Crystal, Space group, Case, Method, Remark, Result, measured
CaPbTl2Se2Br2, "R3m, No. 160", -, PBE0, -, theoretical smallest direct gap 2.516 eV, -
Ti3Ru, "Fm-3m, No. 225", at a pressure of 10 GPa, AM05, -, volume 14.2 Å³ per atom, -
Sc3In3SnSe8, "R-3m, No. 166", -, r2SCAN, -, volume 27.1 Å³ per atom, -
Pd4FeNi4, "I4/mmm, No. 139", -, SevenNet-0 (machine-learned potential), -, volume 13.0 Å³ per atom, -
AlB2-type ScB2, P6/mmm, -, PBEsol, -, formation energy -0.89 eV per atom, formation enthalpy -63.3 kcal/mol (298 K)
Ba2MnB2O6, "C2/m, No. 12", non-spin-polarized, r2SCAN, -, density 5.577 g/cm³; mean distance to the nearest neighbour 1.692 Å, -
WSnS2Se2, "R3m, No. 160", at a pressure of 4.5 GPa, HSE06+D3(BJ), doubtful, theoretical band gap 0.25 eV, -
In5GaAs3Sb3, Pmm2, -, LAK, -, median energy of the optical transitions 3.685 eV, -
CdHfF6, R-3, -, HSE06+BSE, -, binding energy of the lowest direct exciton 2.322 eV; energy of the lowest bright exciton 6.759 eV; refractive index at 589 nm with excitons 1.507, -
VAu, "P4/mmm, No. 123", uniaxially strained by +3% along [001], PBEsol, -, volume 15.0 Å³ per atom, -
CrPdP, P-62m, spins up-up-down, HSE06, doubtful, energy relative to the parallel start 286.5 meV per Cr atom, -
Ba2Al2O5, "P4/mmm, No. 123", at a pressure of 20 GPa, PBE0, -, theoretical band gap 3.33 eV, -
La2Ni4CoSi3, P-4m2, +3.6% shear strain between [100] and [001], r2SCAN, -, density of states within about 0.2 eV of the Fermi level 0.727 states/eV per atom; spin polarisation near the Fermi level -15.89 %; largest spin moment on one atom 1.941 μB; energy relative to the unstrained cell 4.680 meV/atom; shear stress 2.584 GPa, -
Hf3ZrRu4, C2/m, -, BEEF-vdW, -, density of states within about 0.4 eV of the Fermi level 0.313 states/eV per atom, -
ordered Cd0.375Zn0.625Te, "R3m, No. 160", at a pressure of 3 GPa, PET-OMAD-S+D3(BJ) (machine-learned potential), -, volume 27.6 Å³ per atom, -
BiSeBr, P63mc, -, PET-OMAD-S+D3(BJ) (machine-learned potential), -, shear modulus (Hill average) 14.86 GPa; Young's modulus (Hill average) 38.34 GPa; elastic constant C11 53.35 GPa; elastic constant C12 23.99 GPa; elastic constant C13 19.96 GPa; elastic constant C33 41.93 GPa, -
wurtzite-derived Zn2PN3, -, "(001) plane strained biaxially by +2%, remaining dimensions unchanged", DSH, -, theoretical smallest direct gap 5.145 eV, -
VW3S7Te, "P3m1, No. 156", -, rVV10, -, bulk modulus 56 GPa, -
Al2TiO5, "Pnnm, No. 58", +2% equibiaxial strain in (010), r2SCAN, doubtful, hole mass (harmonic mean over directions) 3.566 m_e, -
C6H6O4, "P21, No. 4", at a pressure of 2 GPa, HSE06+D3, -, theoretical smallest direct gap 4.602 eV, -
InCuSe, "R-3m, No. 166", -, PBEsol, -, formation energy 0.08 eV per atom, -
Pt3Ag5, "Cmmm, No. 65", -, r2SCAN, -, density of states within about 0.2 eV of the Fermi level 0.412 states/eV per atom, -
Na2YSbO4, P2/m, -, r2SCAN, -, hole mass (harmonic mean over directions) 0.988 m_e, -
Pd5AgP, "P4/mmm, No. 123", -, LDA, -, reflectance at 589 nm 57.77 %; refractive index at 589 nm 2.610; extinction coefficient at 589 nm 3.419; refractive index at 193 nm 1.464; extinction coefficient at 193 nm 1.492, -
MgPb4S5, "R-3m, No. 166", uniaxially strained by -1% along [11-20], HSE06, -, theoretical band gap 0.68 eV, -
HfFe4Pd, "F-43m, No. 216", -, PBEsol+SOC, -, magnetic moment 1.41 μB per atom, -
Cu6Fe2SnS8, "P-4m2, No. 115", -1.5% equibiaxial strain in (001), r2SCAN, not the ground state, magnetic moment 0.43 μB per atom, -
C7H6N2S8, "C2, No. 5", -, rVV10, -, volume 14.2 Å³ per atom, -
Sn3P4, "P-43m, No. 215", +0.8% equibiaxial strain in (111), r2SCAN, -, theoretical band gap 1.13 eV, -
PtCo4Ni3, "Pmm2, No. 25", -, PBEsol, -, volume 11.1 Å³ per atom, -
ordered Sn0.75Ge0.25O2, "Immm, No. 71", -1.6% equibiaxial strain in (001), WC, -, theoretical band gap 1.41 eV, -
Rh4AuPb3, P4/mmm, -, PET-OMat-S (machine-learned potential), -, bulk modulus 125 GPa, -